formula & space group & functional & result \\
\hline
Ba5CuZn4 & P4/mmm & DFT-PBEsol & elastic constant C33 39.59 GPa; elastic constant C44 17.79 GPa; Poisson's ratio (Hill average) 0.257; longitudinal speed of sound in a polycrystal 2.868 km/s; transverse speed of sound in a polycrystal 1.641 km/s; elastic Debye temperature 172.8 K \\
AgCu2SbSe4 & I-42m & DFT-PBEsol & elastic constant C33 78.08 GPa; elastic constant C44 24.97 GPa; Poisson's ratio (Hill average) 0.370; longitudinal speed of sound in a polycrystal 3.866 km/s; transverse speed of sound in a polycrystal 1.756 km/s; elastic Debye temperature 205.7 K \\
Sr₃Mg₄Y & P4/mmm & WC & elastic constant C33 38.15 GPa; elastic constant C44 24.24 GPa; Poisson's ratio (Hill average) 0.243; longitudinal speed of sound in a polycrystal 4.079 km/s; transverse speed of sound in a polycrystal 2.377 km/s; elastic Debye temperature 245.6 K \\
Ca₄PdCuZn₂ & P-6m2 & r²SCAN+D3(BJ) & elastic constant C33 37.55 GPa; elastic constant C44 10.64 GPa; Poisson's ratio (Hill average) 0.326 \\